{"compound": "SnS2 monolayer on a polar single-layer CuBiP2S6 substrate", "system": "√3×√3 on 1×1 cells, rotated by 30°, the polar layer strained to fit, the polar layer's dipole towards SnS2, which lies on its side with the Cu", "method": "r²SCAN+rVV10", "remark": "not checked against measurements", "binding energy between the layers [meV Å⁻²]": 16.33, "interlayer distance between facing atomic planes [Å]": 3.100, "V(top vacuum) − V(bottom vacuum) [V]": 0.295, "sheet density of electrons donated to SnS2 by the polar layer [×10¹² cm⁻²]": 1.33}
{"compound": "monolayer HfS2 on a polar monolayer of CuBiP2S6", "system": "√3×√3 on 1×1 cells, rotated by 30°, the polar layer strained to fit, the polar layer's dipole away from HfS2, which lies on its side without the Cu", "method": "optB86b-vdW", "remark": "not checked against measurements; this method probably binds layers somewhat too strongly", "binding energy between the layers [meV Å⁻²]": 20.57}
{"compound": "GaSe 4-layer slab, AbbA/BccB/CaaC/AccA stacking", "system": "sites lettered from the bottom, anions in capitals", "method": "optB86b-vdW", "remark": "not checked against measurements; sensitive to the choice of valence shells", "binding energy per pair of adjacent layers [meV Å⁻²]": 18.68}
{"compound": "PtS2 monolayer on a polar single-layer CuBiP2S6 substrate", "system": "√3×√3 on 1×1 cells, rotated by 30°, the polar layer strained to fit, the polar layer's dipole away from PtS2, which lies on its side without the Cu", "method": "r²SCAN+rVV10", "remark": "not checked against measurements", "binding energy between the layers [meV Å⁻²]": 17.37, "interlayer distance between facing atomic planes [Å]": 3.090, "V(top vacuum) − V(bottom vacuum) [V]": -0.448, "sheet density of electrons donated to PtS2 by the polar layer [×10¹² cm⁻²]": 5.61}
{"compound": "SnSSe/ZrS2 heterobilayer (SnSSe on top, ordered Se-Sn-S from the bottom) under interlayer sliding from AbC AcB to AbC BaC stacking", "system": "sites lettered from the bottom, anions in capitals, strained to a common lattice", "method": "rev-vdW-DF2", "remark": "not checked against measurements; sensitive to the choice of valence shells", "interlayer binding energy in AbC AcB stacking [meV Å⁻²]": 18.49, "energy barrier for layer sliding, leaving AbC AcB stacking [meV per unit cell]": 22.02, "area-normalised sliding barrier from the AbC AcB stacking [meV Å⁻²]": 1.851, "energy barrier for layer sliding, leaving AbC BaC stacking [meV per unit cell]": 5.31, "ideal interlayer shear strength for sliding from AbC AcB stacking [MPa]": 369}
{"compound": "bilayer of GaSe-type Ga2SeTe (Te-Ga-Ga-Se from the bottom) on GaSe-type Ga2SeTe (Se-Ga-Ga-Te from the bottom) sliding from AbbA BaaB to AbbA CbbC stacking", "system": "sites lettered from the bottom, anions in capitals", "method": "optB86b-vdW", "remark": "not checked against measurements; sensitive to the choice of valence shells", "interlayer binding energy (in AbbA BaaB stacking) [meV/Å²]": 19.26, "E_barrier for interlayer sliding out of AbbA BaaB stacking [meV per unit cell]": 21.57, "sliding barrier per area (out of AbbA BaaB stacking) [meV/Å²]": 1.609, "barrier to interlayer sliding starting from AbbA CbbC stacking [meV per unit cell]": 13.72, "peak interlayer shear stress (out of AbbA BaaB stacking) [MPa]": 327}
{"compound": "a 3-layer stack of WS2 in AbA CaC AcA stacking", "system": "sites lettered from the bottom, anions in capitals", "method": "optB86b-vdW", "remark": "not checked against measurements; this method probably binds layers somewhat too strongly", "binding energy per pair of adjacent layers [meV Å⁻²]": 25.14}
{"compound": "van der Waals heterostructure of monolayer PtSe2 on polar monolayer Ga2S3 (α-In2Se3 structure)", "system": "1×1 on 1×1 cells, the polar layer strained to fit, the polar layer's dipole away from PtSe2, which lies on its sixfold side", "method": "optB86b-vdW", "remark": "not checked against measurements; sensitive to the choice of valence shells", "binding energy between the layers [meV Å⁻²]": 22.65, "interlayer distance between facing atomic planes [Å]": 2.800}